crystal, space group, theory, result, measured
Sr2HfZrO6, Fm-3m, r²SCAN, average electronic dielectric constant 4.14, -
B₂BaGa₂O₇, #155, r²SCAN, average electronic dielectric constant 2.56, -
CaO₄Zn₃, #38, r²SCAN, average electronic dielectric constant 4.17, -
BiGaNi₂Zr₂, #122, r²SCAN, average electronic dielectric constant 20.48, -
ordered Sn₀.₇₅Ge₀.₂₅Te, #160, r²SCAN, average electronic dielectric constant 39.40; orientationally averaged static dielectric constant ε(0) 170.6; average polar phonon energy 15 meV; average phonon energy ⟨ħω⟩ 11 meV, -
stannite-type Cu₂GeHgS₄, -, r²SCAN, average electronic dielectric constant 10.54, -
FeHfRuSi, #216, r²SCAN, average electronic dielectric constant 25.26, -
MoO₃, #191, r²SCAN, average electronic dielectric constant 9.63, MoO3 (Pnma): electronic permittivity 5.7